Cs3K3HgCl8 [R-3m] / r2SCAN+rVV10 / volume: 36.2 Å³/atom
SrCaN<sub>4</sub> [C2] / DFT (r2SCAN) / volume: 14.2 Å³/atom
CsHoIn2Br6 [R3] / r2SCAN+rVV10 / volume: 37.7 Å³/atom
Cs6I3Br2F [C2/m] / r2SCAN+rVV10 / volume: 46.6 Å³/atom
CaRh₂CuB [P4/mmm] / DFT (r2SCAN) / volume: 14.1 Å³/atom
AcPt<sub>3</sub>Zn<sub>2</sub> [P6/mmm] / DFT (r2SCAN) / volume: 18.5 Å³/atom
BaMg<sub>3</sub>Ge<sub>2</sub> [C2/m] / DFT (r2SCAN) / volume: 24.6 Å³/atom
TlAgZrSeS<sub>2</sub> [P2<sub>1</sub>/m] / DFT (r2SCAN) / volume: 24.3 Å³/atom